Computed values

Task: estimate the MS-PBEl result for Pb2SiC3 (No. 156).
Answer: atomic volume 16.2 A^3/atom

Task: estimate the DFT (PBEsol) result for CoGa2 (No. 123) (-1% biaxial strain in the (110) plane).
Answer: atomic volume 14.3 A^3/atom

Task: estimate the DFT (PBEsol) result for Li2SiSeS2 (Cc).
Answer: transverse sound velocity vt of the polycrystalline aggregate 2.421 km s⁻¹ and elastic-constant Debye temperature TD 295.6 K

Task: estimate the DFT (r2SCAN) result for pyrite-type ZnO2.
Answer: calculated Eg (direct) 2.933 eV

Task: estimate the hybrid DFT (HSE06) result for LaPtAsF (No. 129).
Answer: calculated bandgap 0.00 eV

Q: What does DFT (PBEsol) give for TiCoSi (P63mc)?
A: The lowest zone-center optical phonon frequency (negative if imaginary) is 145.9 cm^-1, the phonon resistivity ρph perpendicular to c at T = 300 K is 82.68 μΩ·cm, the 300 K lattice-scattering resistivity along c is 86.38 μΩ·cm, the electron-phonon coupling strength λ is 0.930 and the mean free path of electrons at 300 K is 2.010 nm.

Q: What does DFT (PBEsol) give for MgCdZnO3 (No. 11)?
A: The bulk elastic modulus is 156 GPa.

Q: What does DFT (PBEsol) give for YCu2Sn (No. 225)?
A: The bulk elastic modulus is 100 GPa.

Q: What does r²SCAN+D3(BJ) give for Rh3Cu2In (P4/mmm)?
A: The electronic DOS in a window of about ±0.2 eV centered on the Fermi energy is 0.825 states/eV per atom, the spin polarization ratio near the Fermi energy is -41.07 % and the largest atomic spin magnetic moment is 0.871 μ_B.

Task: estimate the DFT (LDA) result for AuIn2Sn2Sb (No. 166) (remark: doubtful: it includes the strain energy of another functional's geometry).
Answer: formation energy per atom -0.04 eV atom⁻¹

Task: estimate the DFT (r2SCAN) result for RbZnGaBr6 (No. 149).
Answer: theoretical density 3.868 g cm⁻³, average nearest-neighbor distance 2.657 Å, a 6.671 Å, length of lattice vector c 7.796 Å and ⟨dNN⟩ (Ga site, 6-fold coordination) 2.551 Å

Q: What does Stillinger-Weber (force field) give for Zn2SSe (P3m1) (+0.5% biaxial strain in the (0001) plane)?
A: The strain-induced change in total energy is 0.465 meV atom⁻¹ and the half-trace of the in-plane stress tensor (compression negative) is 0.639 GPa.

Q: What does DFT (PBEsol) give for HgZn3SeTe3 (R3m) (at 2 GPa) (remark: without LO-TO splitting)?
A: The highest-frequency Γ mode without LO–TO splitting is 226 cm^-1.

Task: estimate the rSCAN result for Sc2SiGe (Pm).
Answer: electronic DOS in a window of about ±0.4 eV centered on the Fermi energy 0.484 states/eV per atom

Task: estimate the optPBE-vdW result for PbSiO3 (No. 221).
Answer: lowest zone-center optical phonon frequency (negative if imaginary) 115.4 cm^-1

Task: estimate the AM05 result for Mn2FeOsSi8 (No. 139).
Answer: electronic DOS in a window of about ±0.4 eV centered on the Fermi energy 0.451 states/eV per atom